Computed values

* C4H5BrN2O [P-1]: PET-MAD-S 1.6+D3(BJ) (machine-learned potential) lowest zone-center optical phonon frequency (negative if imaginary) 40.63 cm-1
* HfTi3MoC5 [R3m]: vdW-DF-C09 mean atomic volume 10.5 Å³/atom
* Pd3SnSSe4 [P3m1]: hybrid DFT (HSE06) (remark: doubtful: it includes the strain energy of another functional's geometry) formation enthalpy -0.26 eV/atom
* MoO3 [Cmcm], (100)-plane biaxial strain: +1.6%, cell clamped out of plane: rev-vdW-DF2 E(ε) − E(0) 3.015 meV per atom, avg. in-plane stress (+ = tension) 2.764 GPa
* In5As3S3 [Pmm2], (010) biaxial strain, ε = +2.4%: DFT (r2SCAN) mean atomic volume 29.7 Å³/atom
* CdZrN2 [I41/amd]: DFT-PBEsol (remark: without LO-TO splitting) highest phonon wavenumber at q = 0 (without LO–TO splitting) 505 cm-1
* NbSeS [P-3m1], P-3m1 order with 12% unlike pairs: rev-vdW-DF2 mean atomic volume 20.2 Å³/atom
* FePd3 [Pmmn], spins up-down-up-down: SOGGA highest spin moment of any atom 3.218 Bohr magnetons, energy referenced to the calculation started from parallel spins 161.4 meV per Fe atom [lab value: FePd3 (Cu3Au type, Pm-3m): ordered moment = 2.7 μB (for Fe)]
* FeIr2 [P-3m1], collinear up-up-down state: DFT-PBEsol (remark: doubtful) energy referenced to the calculation started from parallel spins -16.19 meV per Fe atom
* Mn2GeSn [P4/mmm]: hybrid DFT (HSE06) (remark: not the ground state) calculated bandgap 0.00 eV
* Hf3Pt5 [Pbam]: DFT (r2SCAN) (remark: doubtful: the average over energy may be far from the value at the Fermi level itself, and can even change the other way) density of states within about 0.4 eV of the Fermi energy 0.445 states/eV per atom
* CrMoCN [P3m1], (0001) biaxial strain, ε = -2%: WC density of states within about 0.2 eV of the Fermi energy 0.461 states/eV per atom, mean carrier speed at the Fermi energy 4.432 10⁵ m/s